r²SCAN gives a Ga atom (bonded to 5 O at 1.90 to 2.00 Å) in am-InGaZnO4 (quenched structure 2, no defects) (remark: such values missed their lab check; a learned potential made the glass; the sign means little, as η is near 1) a quadrupole coupling C_Q of ⁷¹Ga of 10.2 MHz and a field-gradient asymmetry η of 0.95.

HISS gives the •Si≡Si3 defect near the HfSiO4/Si(001) interface (0.6 Å into the Si from interface 1, the upper (001) face of Si against HfSiO4, total charge 0, reaction: Si• + H2 → Si-H + H) (remark: one path at one site in one model; the released atom ends up bonded, not free; the products have a lower arrangement; the same calculation in HSE06 missed its lab check) a reverse barrier of 0.11 eV and a reaction energy (final less initial state) of 0.97 eV.

CCSD(T)//ωB97X-D3(BJ) gives the gas-phase dissociation SeCl(NMe2) → Se(NMe2) + Cl (remark: not checked against measurements) a bond dissociation energy at 0 K of 2.55 eV.

r²SCAN gives monolayer α-In2Se3 (at -4% biaxial strain, in a form with sixfold metals and the middle anion centred (AbCaB), on the polar form's lattice) (remark: not checked against measurements) an energy relative to the polar form of -4.88 meV per 5-atom cell.

rev-vdW-DF2//r2SCAN+rVV10 predicts that MoO2Cl2 adsorbed on a full inhibitor layer of thiophene (bound by thiophene → C4H4S*; 2.6 per nm²) on Mo(110) (clean surface) (slab cell with a surface area of 1.54 nm²) (remark: not checked against measurements) has a molecular adsorption energy (negative if bound) of -1.89 eV.

ωB97X-D3(BJ) (ωB97X-V for some structures) predicts that the gas-phase formation of MoF5I and AlFI2 from MoF6 and AlI3 via ligand exchange has a transition-state entropy at 298 K and 1 bar (relative to the separated reactants, singlet path, step 1 of 2) of -162.4 J/(mol K) and a zero-point contribution to the transition-state enthalpy (relative to the separated reactants, singlet path, step 1 of 2) of 3.1 kJ/mol.

r2SCAN-D4//ωB97X-D3(BJ) predicts that the gas-phase protolysis Ir(EtCp)(chd) + N2H4 → Ir(NH2NH)(chd) + EtCpH (EtCpH: 1-ethylcyclopentadiene, chd: 1,3-cyclohexadiene) (remark: the same calculation in ωB97M-V missed its lab check on activation energies; the saddle lies below the separated products) has an activation enthalpy at 298 K (from separated reactants, singlet path) of 109.0 kJ/mol.

RPBE predicts that a regular Zn-O bond near the interface of amorphous Al2O3 on amorphous InGaZn4O7 (0.2 Å into the amorphous Al2O3 from interface 1, total charge 0, reaction: among the atoms of Zn-O + HF, a step that breaks Zn-O, O-H, O-Al, Al-O, Al-O, Al-O, Al-O and F-H and forms Ga-O, O-Al, O-Al, O-Al, Al-O, Al-F, Al-O, Al-O, Al-O, Al-F, Al-O and O-H) (remark: one path at one site in one model; an end point may not be fully relaxed; the products have a lower arrangement; not checked against measurements) has an energy of the final state relative to the neutral site alone and HF in the gas of 0.72 eV.

r2SCAN+rVV10 gives polar orthorhombic (Pca21) HfO2 with Sc on 6.25% of the cation sites and compensating vacancies on 1.56% of the O sites (stress-free, one quasi-random Hf30Sc2O63 cell, uniform polarization reversal with the polar and spacer layers swapping roles) (remark: this method missed its lab check; another path to the same state is lower; real films switch at far lower fields) an intrinsic coercive field from the path's steepest slope (forward) of 18.0 MV/cm and an intrinsic coercive field from the path's steepest slope (backward) of 16.5 MV/cm.

r2SCAN+rVV10 predicts that one Kr atom in porous organosilicate glass (SiCOH) with two methyl groups to three Si (modelled as Si27C18O45H54) (at one cell's lowest site, centred 3.13 Å from the nearest atom of the undisturbed glass, closest contact Kr to H 3.15 Å, at rest) (remark: the glass is a bond-switching model) has a Bader charge of Kr of 0.00 e, a largest displacement of an atom of the glass of 0.04 Å and a strain energy of the glass of 0.00 eV.

harmonic transition-state theory on r2SCAN+rVV10//rev-vdW-DF2 gives Al(C2H5)2F* decomposition to Al(C2H5)F* + C2H5* on an Al-terminated γ-TiAl(110) slab (remark: the same calculation in rev-vdW-DF2 missed its lab check on barriers; the slab's lower magnetic state isn't used) a log10 of the forward rate constant in s⁻¹ (200 °C) of 11.8, a log10 of the forward rate constant in s⁻¹ (300 °C) of 12.0, a log10 of the forward rate constant in s⁻¹ (400 °C) of 12.1, a log10 of the backward rate constant in s⁻¹ (300 °C, per site at unit coverages) of 11.8 and a log10 of the reaction probability per collision from the gas (300 °C) of 0.0.

r2SCAN+rVV10 predicts that a free-standing (100) film of 5 cation layers cut from rock salt (Fm-3m) AlN (bare) (remark: the same calculation in HSE06 missed its lab check; the k-mesh can miss a band edge) has an ionisation energy (from the bulk band edge, mean of both faces) of 4.83 eV.

rev-vdW-DF2//r2SCAN+rVV10 gives EtI adsorbed on amorphous Si3N4 with 4.3 NH2 and 4.3 NH per nm² (non-dissociative adsorption, θ = 0.86 nm⁻²) (remark: not checked against measurements; one small patch, and a learned potential made the glass; the surface is metastable, as it has a lower form) an adsorption energy (negative if bound) of -0.50 eV.

r2SCAN+rVV10 predicts that N2O on the bare InP(110) surface (non-dissociative adsorption, θ = 0.68 nm⁻²) (remark: at best metastable, as a reacted form is lower in r2SCAN+rVV10) has a shortest bond from adsorbate N to surface In of 2.65 Å, a largest change in N-O bond length on adsorption of -0.010 Å and a largest change in N-N bond length on adsorption of 0.000 Å.

r2SCAN-D4//ωB97X-D3(BJ) predicts that gaseous Ga(NEtMe)3 (name: tris(ethylmethylamido)gallium) (remark: not checked against measurements) has an adiabatic ionization energy of 6.85 eV, an adiabatic electron affinity of 0.30 eV and an anion vertical detachment energy of 1.16 eV.

B2GP-PLYP-D3(BJ)//ωB97X-D3(BJ) predicts that gaseous OsO2F⁻ (singlet, anion of: fluorodioxoosmium) has an electronic energy of the triplet relative to the singlet of 0.45 eV.

a collision-limit estimate on r2SCAN-D4//PBE0-D3(BJ) predicts that the gas-phase reaction NI2 → NI + I (remark: not checked against measurements) has a log10 of an upper bound on the high-pressure rate constant in s⁻¹ (200 °C) of 1.8, a log10 of an upper bound on the high-pressure rate constant in s⁻¹ (300 °C) of 4.2 and a log10 of an upper bound on the high-pressure rate constant in s⁻¹ (400 °C) of 5.9.

r²SCAN predicts that boron- and lutetium-codoped wurtzite AlN, with 4.17% and 4.17% of cation sites occupied, respectively (0 GPa, Al44B2Lu2N48 quasirandom supercell, single configuration, one polar domain) (remark: not checked against measurements) has an elastic constant C11 of 388 GPa, an elastic constant C12 of 138 GPa, an elastic constant C13 of 113 GPa, an elastic constant C33 of 368 GPa and an elastic constant C44 of 117 GPa.

rev-vdW-DF2 gives a 2-atom Sb cluster adsorbed on Si(111) whose top Si atoms each carry one CH3 (unreacted with the surface) (remark: the same calculation in r2SCAN+rVV10 missed its lab check) an energy of the heaped or upright form less the flat-lying form of 0.07 eV.

r2SCAN-D4//ωB97X-D3(BJ) predicts that the process e⁻ + SiCl3(NCO) → SiCl3 + NCO⁻ (dissociative attachment, gas phase) (remark: not checked against measurements) has a thermochemical threshold energy at 0 K of 1.48 eV.

PBEsol on HSE06 geometries gives an aluminum–oxygen divacancy in θ-alumina [C2/m] (charge +1, spin 1, on the Al site with 4 O at a mean 1.77 Å and the O site with 3 Al at a mean 1.83 Å, about C1 symmetry, nucleus: Al with 4 O at 1.75 to 1.79 Å, 3.41 Å from the atom with the most spin) (remark: the isotropic part lacks core polarization) an isotropic ²⁷Al hyperfine coupling a of -6.84 MHz and an axial ²⁷Al hyperfine coupling b (A∥ = a + 2b) of -0.35 MHz.

LAK ΔSCF on r2SCAN geometries predicts that a Ga atom (neighbours O at 1.81, 1.84, 1.85 and 1.90 Å; nearest metal Zn at 2.84 Å) in amorphous In-Ga-Zn-O (In:Ga:Zn = 1:1:2) (quenched structure 3, no defects) (remark: not checked against measurements; a learned potential made the glass) has a core-level Ga 2p binding-energy shift (relative to its element's mean in the defect-free film) of 0.30 eV.

r2SCAN+rVV10 predicts that CH4 adsorption on Si0.5Ge0.5(100), each dimer OH-terminated at Si and H-terminated at Ge, in an alternating (zigzag) arrangement along the row (non-dissociative adsorption, θ = 0.82 nm⁻²) (remark: not checked against measurements; one random arrangement of the alloy) has an adsorption energy (negative if bound) of -0.17 eV.

LDA on r2SCAN+rVV10 geometries predicts that a free-standing (001) slab of monoclinic (P21/c) Hf0.5Zr0.5O2 with 6 cation layers (Hf and Zr on alternating planes, each surface covered with 2 NH3 per 27 Å² cell) (remark: not checked against measurements; sensitive to the arrangement of H) has a magnitude of the difference between its faces' vacuum levels of 0.15 eV.